{"compound": "clean (111) facet of Cu", "system": "reaction HfCp(NMe2)3 → C11H22HfN3* + H* (by C-H scission; HfCp(NMe2)3 = (cyclopentadienyl)tris(dimethylamido)hafnium) at a full inhibitor layer of butyltrihydroxysilane (bound by Si(nBu)(OH)3 → SiC4H11O3* + ½ H2; 5.4 per nm²), surface cell area 1.48 nm², p = 10 Pa", "method": "transition-state theory on rev-vdW-DF2//r2SCAN+rVV10", "remark": "not checked against measurements; a surface atom is drawn up, over an unknown barrier; from a constrained structure, not a true saddle; the reference layer relaxed to a lower form; with estimated vibrations", "Arrhenius activation energy at 250 °C, relative to the adsorbed state [eV]": 3.66, "lg(k/s⁻¹) for the reaction starting from the adsorbed state, 250 °C": -22.6, "log10 of the reactive uptake coefficient at 250 °C": -38.1}